Simulation summary

Calculations on Nb2W2Mo [Cm] (+3% biaxial strain in the (001) plane) with PET-OMat-S (machine-learned potential) yield an energy relative to the unstrained cell of 27.62 meV/atom and a mean in-plane stress, positive in tension of 9.032 GPa.
Calculations on Al3LaC3 [P63/mmc] ((0001) in-plane biaxial strain of +2.4%, no out-of-plane cell relaxation) with SevenNet-0 (machine-learned potential) yield an energy relative to the unstrained cell of 15.59 meV/atom and a mean in-plane stress, positive in tension of 7.412 GPa.
Calculations on β-Y2Si2O7 [C2/m] (under uniaxial strain of +3% in the [001] direction) with PET-OMat-S (machine-learned potential) yield an energy relative to the unstrained cell of 4.426 meV/atom and a uniaxial stress, positive in tension of 3.650 GPa.
With DFT (PBE), we obtain for ordered Mg0.25Cd0.25Zn0.5Te [Cm] ((001) in-plane biaxial strain of +2.25%, no out-of-plane cell relaxation) (remark: doubtful) an energy relative to the unstrained cell of 8.024 meV/atom.
With GFN1-xTB (tight binding), we obtain for Ga2InN3 [R3] (-2.4% isotropic strain within the (0001) plane) an energy relative to the unstrained cell of 9.515 meV/atom and a mean in-plane stress, positive in tension of -4.610 GPa.
With PBE+D3(BJ), we obtain for CaF2 [Fm-3m] (-3% isotropic strain within the (001) plane) an energy relative to the unstrained cell of 14.75 meV/atom and a mean in-plane stress, positive in tension of -5.929 GPa.
With DFT (r2SCAN), we obtain for LuLaO3 [P3m1] (under uniaxial strain of +1% in the [0001] direction) an energy relative to the unstrained cell of 0.391 meV/atom and a uniaxial stress, positive in tension of 1.168 GPa.
With GFN1-xTB (tight binding), we obtain for Al3PAs2 [P3m1] (+0.5% biaxial strain in the (11-20) plane) an energy relative to the unstrained cell of 0.436 meV/atom and a mean in-plane stress, positive in tension of 0.638 GPa.
With MACE-MPA-0 (machine-learned potential), we obtain for ordered Ge0.25Si0.75 [P3m1] (under uniaxial strain of +1.6% in the [0001] direction) an energy relative to the unstrained cell of 2.974 meV/atom and a uniaxial stress, positive in tension of 2.795 GPa.
Calculations on ordered Si0.125Ge0.875 [P3m1] (under uniaxial strain of -3% in the [0001] direction) with PET-OMAD-S (machine-learned potential) yield an energy relative to the unstrained cell of 8.463 meV/atom and a uniaxial stress, positive in tension of -4.069 GPa.
With DFT (PBEsol), we obtain for GePb5C5Sn [Cm] ((001) in-plane biaxial strain of +3%, no out-of-plane cell relaxation) an energy relative to the unstrained cell of 20.64 meV/atom and a mean in-plane stress, positive in tension of 5.314 GPa.
With DFT (PBEsol), we obtain for Sn3SiGe2 [Imm2] (-1% isotropic strain within the (001) plane) an energy relative to the unstrained cell of 1.739 meV/atom and a mean in-plane stress, positive in tension of -0.907 GPa.
Calculations on 1T-SnS2 (-0.8% isotropic strain within the (0001) plane) with PBE+D3(BJ) yield an energy relative to the unstrained cell of 1.397 meV/atom and a mean in-plane stress, positive in tension of -1.212 GPa.
With EAM (force field), we obtain for PdAu3 [I4/mmm] (-1.5% uniaxial strain along [001]) an energy relative to the unstrained cell of 0.576 meV/atom and a uniaxial stress, positive in tension of -0.733 GPa.
With Stillinger-Weber (force field), we obtain for Cd4Hg2SSe5 [P3m1] (+1% uniaxial strain along [0001]) an energy relative to the unstrained cell of 0.707 meV/atom and a uniaxial stress, positive in tension of 0.819 GPa.
Calculations on ordered Sn0.2Ge0.8S0.4Se0.6 [R3m] (+2% isotropic strain within the (10-10) plane) with DFT (PBE) yield an energy relative to the unstrained cell of 3.417 meV/atom and a mean in-plane stress, positive in tension of 1.113 GPa.
Calculations on In3P2Sb [P3m1] (+2% isotropic strain within the (0001) plane) with DFT (r2SCAN) yield an energy relative to the unstrained cell of 8.002 meV/atom and a mean in-plane stress, positive in tension of 2.207 GPa.
Calculations on AuSrSi3 [I4mm] (+1.5% isotropic strain within the (001) plane) with DFT (PBEsol) (remark: doubtful) yield an energy relative to the unstrained cell of 4.014 meV/atom.
With PET-MAD-S 1.6+D3(BJ) (machine-learned potential), we obtain for ordered MoS0.75SeTe0.25 [Cm] (under uniaxial strain of +1.6% in the [010] direction, other dimensions fixed) an energy relative to the unstrained cell of 2.781 meV/atom and a uniaxial stress, positive in tension of 2.648 GPa.
With PET-OMAD-S (machine-learned potential), we obtain for ordered GaP0.5As0.5 [Cm] (+1.5% isotropic strain within the (001) plane) an energy relative to the unstrained cell of 3.792 meV/atom and a mean in-plane stress, positive in tension of 1.872 GPa.
Calculations on NiPdCoMn [Pmm2] (-3% isotropic strain within the (001) plane) with MACE-MPA-0 (machine-learned potential) yield an energy relative to the unstrained cell of 23.48 meV/atom and a mean in-plane stress, positive in tension of -9.602 GPa.
With CHGNet 0.3.0+D3(BJ) (machine-learned potential), we obtain for WS2 [P63/mmc] (-1% biaxial strain in the (0001) plane) an energy relative to the unstrained cell of 3.119 meV/atom and a mean in-plane stress, positive in tension of -2.591 GPa.
Calculations on ordered Hf0.25Zr0.5Ti0.25Si [Pm] (-3% isotropic strain within the (001) plane) with PET-OMAD-S (machine-learned potential) yield an energy relative to the unstrained cell of 29.82 meV/atom and a mean in-plane stress, positive in tension of -10.12 GPa.
With DFT (PBEsol), we obtain for Al2InAs2Sb [Imm2] (under uniaxial strain of +0.8% in the [010] direction) an energy relative to the unstrained cell of 0.435 meV/atom and a uniaxial stress, positive in tension of 0.704 GPa.
Calculations on SnSi2O6 [C2] (+1.2% isotropic strain within the (100) plane) with SevenNet-l3i5 (machine-learned potential) yield an energy relative to the unstrained cell of 0.777 meV/atom and a mean in-plane stress, positive in tension of 0.698 GPa.
Calculations on Ni3CoSi8 [Pmmm] (+2% isotropic strain within the (001) plane) with PET-OMAD-S (machine-learned potential) yield an energy relative to the unstrained cell of 8.399 meV/atom and a mean in-plane stress, positive in tension of 5.099 GPa.
Calculations on W3TaN4 [Amm2] (+1% isotropic strain within the (001) plane) with PET-OMAD-S (machine-learned potential) yield an energy relative to the unstrained cell of 3.949 meV/atom and a mean in-plane stress, positive in tension of 6.213 GPa.
Calculations on In2Zn2O5 [P63/mmc] (+2% isotropic strain within the (0001) plane) with PBEsol+D3 yield an energy relative to the unstrained cell of 8.811 meV/atom and a mean in-plane stress, positive in tension of 5.325 GPa.
Calculations on AlFe [Pm-3m] (-1% isotropic strain within the (110) plane) with MEAM (force field) yield an energy relative to the unstrained cell of 1.838 meV/atom and a mean in-plane stress, positive in tension of -2.420 GPa.
With PET-OMAD-S (machine-learned potential), we obtain for Ga-II [I-43d] (+1% isotropic strain within the (111) plane) an energy relative to the unstrained cell of -2.019 meV/atom and a mean in-plane stress, positive in tension of -0.245 GPa.
Calculations on ordered CuIn0.5Ga0.5Te2 [I-4] (under uniaxial strain of +3% in the [001] direction) with DFT (PBEsol) yield an energy relative to the unstrained cell of 3.224 meV/atom and a uniaxial stress, positive in tension of 1.300 GPa.
Calculations on ordered W0.5Mo0.5 [C2/m] (under uniaxial strain of +1.5% in the [010] direction) with EAM (force field) yield an energy relative to the unstrained cell of 3.944 meV/atom and a uniaxial stress, positive in tension of 5.340 GPa.